DFT results

Crystal; Space group; Method; Result
PdMn2I6; P-31m; r2SCAN+U+rVV10; calculated band gap 0.83 eV
AlSrON; Pca21; r2SCAN; mean electron effective mass 0.38 electron masses
Sn2PdFeNb2; I-42d; HSE06; calculated band gap 0.83 eV
Y6PtSb2; P-62m; r2SCAN+rVV10; "electrons per atom (filled shells, Y 4d) 2.1; band centre from the Fermi level (filled shells, Y 4d) -1.96 eV; electrons per atom (filled shells, Pt 5d) 8.9; band centre from the Fermi level (filled shells, Pt 5d) -3.66 eV; electrons per atom (filled shells, Sb 5s) 1.5; band centre from the Fermi level (filled shells, Sb 5s) -9.93 eV"
Zn2Pt3Hf2; C2/m; r2SCAN; "states at the Fermi level per eV per atom of its element (Hf 5d) 0.47; states at the Fermi level per eV per atom of its element (Pt 5d) 0.17; states at the Fermi level per eV per atom of its element (Zn 3d) 0.004"
InRu4Y5; P4/mmm; r2SCAN; "interband ε2 (0.5 eV) 38; interband ε2 (0.75 eV) 13; interband ε2 (1 eV) 9.2; interband ε2 (1.25 eV) 18; interband ε2 (1.5 eV) 16; interband ε2 (2 eV) 13"
Ta4CoAl; P4/mcc; r2SCAN; "nearest neighbours (Al–Al) 2.51 Å; nearest neighbours (Co–Co) 2.51 Å; nearest neighbours (Ta–Co) 2.57 Å"
Rb2K2OCl2; I4/mmm; HSE06; "calculated least direct gap 2.13 eV; calculated band gap with spin-orbit coupling 2.13 eV"
SnBi4S7; P21/m; r2SCAN+rVV10; "bulk over shear modulus 2.00; longitudinal sound speed 2.93 km/s; transverse sound speed 1.60 km/s; mean sound speed 1.79 km/s; Debye temperature 181 K; minimum lattice thermal conductivity 0.40 W/(m K)"
YCaSi3; Cmcm; r2SCAN; "unscreened plasma energy of free electrons 3.71 eV; least unscreened plasma energy over polarisations 3.10 eV; lowest plasmon 14.93 eV; plasmonic quality −ε1/ε2 at 633 nm 0.22; sunlight absorbed by an opaque piece 43 %; daylight through a 10 nm film 33 %"
ScCuEuS3; Cmcm; r2SCAN; mean electron effective mass 1.10 electron masses
Al2Zn2Li5; P-3m1; r2SCAN; resistivity times mean free path along worst axis 16.5 ×10⁻¹⁶ Ω m²
KMnAlH6; P-6m2; r2SCAN; formation energy -0.17 eV per atom
RhMg4; I4/m; r2SCAN; "interband ε2 (3 eV) 13; interband ε2 (5 eV) 3.2"
Al2SiTe6; C2/c; r2SCAN+rVV10; distance to the next valence band 0.01 eV
GaPd2Mg3Y3; P-62m; r2SCAN; "permittivity at 633 nm (ε1) -6.0; permittivity at 633 nm (ε2) 21"